First-principles data

[HSE06] W_Hf point defect close to the interface of amorphous HfO2 on amorphous SiO2, 0.3 Å from interface 2 in a-HfO2, coordinated by 7 O (remark: one site in one model; this method missed its lab check): isotropic HFCC (183W) of the atom with the largest spin population, charge state +1 = -147.9 MHz